DFT results

In the lab, ZnSiO3 (phase not stated) shows a formation enthalpy of -294.6 kcal/mol, or -2.555 eV/atom (298 K). RPA@r2SCAN predicts that ZnSiO3 (#161) (remark: doubtful: it includes the strain energy of another functional's geometry) has a formation enthalpy of -2.35 eV per atom.
GGA-PBEsol gives Zn4FeSc2Ge2 (#139) a formation enthalpy of -0.33 eV per atom.
SevenNet-0+D3(BJ) (machine-learned potential) predicts that C8H4Cl2O2 (#15) has a formation enthalpy of -0.16 eV per atom.
vdW-DF-cx predicts that ordered Ge1.5Si0.5C3 (#160) (remark: doubtful: it includes the strain energy of another functional's geometry) has a formation enthalpy of 0.79 eV per atom.
HSE predicts that PbSnCdTe3 (Imm2) (remark: doubtful: it includes the strain energy of another functional's geometry) has a formation enthalpy of -0.36 eV per atom.
r²SCAN predicts that Zr3SiO8 (#121) has a formation enthalpy of -3.54 eV per atom.
DFT-LDA gives MnFe (R-3m) (remark: doubtful: it includes the strain energy of another functional's geometry) a formation enthalpy of -0.06 eV per atom.
MACE-MPA-0 (machine-learned potential) gives Sb3InTe6 (#166) (ordered R-3m structure with 17% unlike-atom pairs) (remark: doubtful: it includes the strain energy of another functional's geometry) a formation enthalpy of -0.19 eV per atom.
HSE gives ordered Ba0.5Ca0.5AgAs (#164) a formation enthalpy of -0.89 eV per atom.
rMS-RPBEl predicts that Ni7Co3 (#38) (remark: doubtful: it includes the strain energy of another functional's geometry) has a formation enthalpy of -0.01 eV per atom.
r²SCAN gives PdNi2Ti (#123) a formation enthalpy of -0.48 eV per atom.
TPSS gives LaScO3 (Imma) (remark: doubtful: it includes the strain energy of another functional's geometry) a formation enthalpy of -3.59 eV per atom.
GGA-PBEsol predicts that BaAu2SiSe4 (I222) has a formation enthalpy of -0.72 eV per atom.
r²SCAN gives InLuOSe2 (#129) a formation enthalpy of -1.95 eV per atom.
PET-OMat-S (machine-learned potential) gives RuPt4NiAl4 (Amm2) a formation enthalpy of -0.61 eV per atom.
Experiment gives AlAu2 (phase not stated) a formation enthalpy of -25 kcal/mol (298 K). RPA@PBEsol predicts that AlAu2 (#194) (remark: doubtful: it includes the strain energy of another functional's geometry) has a formation enthalpy of -0.28 eV per atom.
AM05 predicts that VNbSn2O8F2 (#8) (remark: doubtful: it includes the strain energy of another functional's geometry) has a formation enthalpy of -2.14 eV per atom.
GGA-PBEsol gives Bi2Cd6Ti15As (#69) a formation enthalpy of -0.16 eV per atom.
r2SCAN+rVV10 predicts that ReSnTe4 (#12) has a formation enthalpy of 0.00 eV per atom.
r²SCAN gives K2MgC2O6 (R-3m) a formation enthalpy of -2.09 eV per atom.
GGA-PBEsol gives La2PbHfO6 (R3) a formation enthalpy of -3.05 eV per atom.
PET-MAD-S 1.6 (machine-learned potential) gives Zn5BeSe2Te4 (#156) a formation enthalpy of -0.63 eV per atom.
r2SCAN+D3(BJ) gives C9H7N3OS (#2) a formation enthalpy of -0.13 eV per atom.
GGA-PBEsol predicts that ZnBaO2 (#152) has a formation enthalpy of -2.13 eV per atom.
GGA-PBEsol gives AlIr6Mg5 (#71) a formation enthalpy of -0.33 eV per atom.
HSE gives MgSnSeTe (#186) (remark: doubtful: it includes the strain energy of another functional's geometry) a formation enthalpy of -0.71 eV per atom.
HSE predicts that BiAu2Cs4P (#38) has a formation enthalpy of -0.48 eV per atom.
MACE-MPA-0 (machine-learned potential) gives ordered In0.2Ga0.8Sb (#8) a formation enthalpy of -0.15 eV per atom.
MACE-MPA-0 (machine-learned potential) predicts that Co3AgAl4 (Im-3m) has a formation enthalpy of -0.36 eV per atom.
SG4 gives HgCu2GeSe2Te2 (#5) (remark: doubtful: it includes the strain energy of another functional's geometry) a formation enthalpy of -0.12 eV per atom.
HSE gives MgCs2GeS4 (#121) a formation enthalpy of -1.09 eV per atom.
GGA-PBEsol gives Ga2IrTi6 (#189) a formation enthalpy of -0.48 eV per atom.